First-principles data

Task: estimate the HSE06 result for K23TlC12N24 in #8.
Answer: computed electronic band gap 4.3 eV

Task: estimate the DD-RSH-CAM result for Ca2Li3PN4 in #164.
Answer: computed electronic band gap 3.4 eV

Q: What does r²SCAN+rVV10 give for ordered InAs0.75P0.25 in #25?
A: The computed electronic band gap is 0.3 eV.

Task: estimate the HSE06 result for Ca7Mn16BeAs16 in Pm.
Answer: computed electronic band gap 0.7 eV

Q: What does r²SCAN+rVV10 give for Cs2SiP2 in Ibam?
A: The computed electronic band gap is 1.6 eV.

Task: estimate the HSE06 result for Ta3Lu2Ba6TlO18 in #147.
Answer: computed electronic band gap 4.9 eV

Q: What does HSE06 give for the sodium lithium niobium telluride NaLiNb2Te4 in #164?
A: The computed electronic band gap is 0.8 eV.

Q: What does r²SCAN+rVV10 give for FeHfTe in F-43m?
A: The computed electronic band gap is 1.4 eV.

Q: What does r²SCAN give for the titanium tantalum nitride Ti2TaN3 in #194?
A: The computed electronic band gap is 0.0 eV.

Q: What does HSE06 give for PbLu15Ti16O56 in R-3m?
A: The computed electronic band gap is 1.7 eV.

Task: estimate the HSE06 result for AgSi2H2Br in P21/m.
Answer: computed electronic band gap 2.4 eV

Task: estimate the HSE06 result for HfTiO4 in P-1.
Answer: computed electronic band gap 4.9 eV
In experiments on HfTiO4 (orthorhombic, Pbcn), the optical gap is 3.42 eV (film, as deposited, indirect allowed transition, XPS Hf:Ti 0.48:0.52, optical absorption).

Q: What does HSE06 give for W2BiSe2S2BrCl2 in #1?
A: The computed electronic band gap is 1.8 eV.

Task: estimate the HSE06 result for SmBO3 in Pnma (remark: 4f levels left out).
Answer: computed electronic band gap 6.5 eV

Task: estimate the HSE06 result for the barium strontium bismuth bromide Ba3Sr9Bi4Br12 in #166.
Answer: computed electronic band gap 1.9 eV

Q: What does HSE06 give for TaAlGa2Sb2O12 in #13?
A: The computed electronic band gap is 3.8 eV.

Task: estimate the r²SCANh result for NaZn5V5O21S in #1.
Answer: computed electronic band gap 3.8 eV

Q: What does r²SCAN+rVV10 give for Rb6NaLiSi8 in P213 (no spin)?
A: The computed electronic band gap is 1.7 eV.

Q: What does G0W0 with spin-orbit coupling give for InSbO3 in #62?
A: The computed electronic band gap is 3.7 eV.

Task: estimate the HSE06 result for rock-salt CdS in Fm-3m.
Answer: computed electronic band gap 1.2 eV
Experimentally, CdS (P63mc) has a band gap of 2.4 eV (bulk).

Q: What does HSE06 give for Na2Ba4O5 in P-1?
A: The computed electronic band gap is 4.2 eV.

Task: estimate the r²SCAN result for the scandium platinum telluride ScPt5Te2 in #139.
Answer: computed electronic band gap 0.0 eV

Q: What does HSE06 give for Th2CN4 in #164?
A: The computed electronic band gap is 3.1 eV.

Q: What does r²SCAN give for the rhodium palladium silicide RhPdSi in #216?
A: The computed electronic band gap is 0.0 eV.